Simulation summary

According to PBE, rhombohedral YTi$_3$O$_6$ (R3) (remark: doubtful) has a density of states within about 0.4 eV of the Fermi level of 0.574 states/eV per atom and a spin polarisation near the Fermi level of 56.70 %.
According to r2SCAN, Ni3CuAl4 (Cmmm) has a density of states within about 0.4 eV of the Fermi level of 0.304 states/eV per atom.
According to PBEsol, $\mathrm{Nb_{Ti}}$ (site 1 of 3) in rhombohedral Ti$_3$HfCN$_3$ (R3m) (under +4.5% of biaxial strain in the (0001) plane, 1 in 12) has a density of states within about 0.4 eV of the Fermi level of 0.369 states/eV per atom.
At the LDA level, $\mathrm{Sb_{Se}}$ (site 3 of 3) in trigonal ordered CuS$_{0.5}$Se$_{0.5}$ (P3m1) (16.7% Sb) shows a density of states within about 0.4 eV of the Fermi level of 0.335 states/eV per atom.
According to r2SCAN, $\mathrm{Al_{Mg}}$ in cubic MgCuSn (F$\bar{4}$3m) (1 in 8) has a density of states within about 0.4 eV of the Fermi level of 0.301 states/eV per atom.
According to r2SCAN, C substituting for B (9-fold site) in Ta3B4 (Immm) (1 in 20) has a density of states within about 0.4 eV of the Fermi level of 0.271 states/eV per atom.
According to PBEsol, 9R Li (R-3m) has a density of states within about 0.4 eV of the Fermi level of 0.471 states/eV per atom.
According to PBE, cubic NbV$_3$ (Fm$\bar{3}$m) has a density of states within about 0.4 eV of the Fermi level of 1.624 states/eV per atom, a highest zone-centre vibration of the computed cell of 248.2 cm⁻¹, a Drude plasma energy (mean over directions) of 7.342 eV, a resistivity times mean free path, ρλ (mean over directions) of 3.874 10⁻¹⁶ Ω m² and an energy of mixing from V and Nb in the Im-3m structure of 48.74 meV/atom.
According to LDA, orthorhombic LiIr$_3$ (Imm2) has a density of states within about 0.4 eV of the Fermi level of 0.691 states/eV per atom.
According to PBEsol, neutral $\mathrm{Al_{Co}}$ in monoclinic CoAl (C2/m) (36-atom cell) has a density of states within about 0.4 eV of the Fermi level of 0.745 states/eV per atom, a spin polarisation near the Fermi level of -10.53 % and a largest spin moment on one atom of 0.387 μB.
At the PBE level, Li4Rh2HgSi (R3m) shows a density of states within about 0.4 eV of the Fermi level of 0.382 states/eV per atom.
At the PBE level, P substituting for S in Li2Mg3As2S (P4/mmm) (1 in 4) shows a density of states within about 0.4 eV of the Fermi level of 0.219 states/eV per atom.